DFT results

bixbyite In2O3, point defect Be_In, charge 0, spin 1/2, on the In site with 6 O at a mean 2.19 Å, about C1 symmetry, nucleus: In with 6 O at 2.11 to 2.25 Å, 2.25 Å from the atom with the most spin by DFT-HSE06 (remark: a lower, rearranged state exists) => quadrupolar coupling constant CQ of ¹¹⁵In 162 MHz, quadrupole asymmetry parameter 0.36, spin density integrated over the atom's Voronoi cell -0.005 electrons, Ns↑ − Ns↓ in the atom's PAW sphere -0.003 electrons, PAW-sphere p spin population of the atom -0.005 electrons, d-orbital spin population in the atom's PAW sphere -0.001 electrons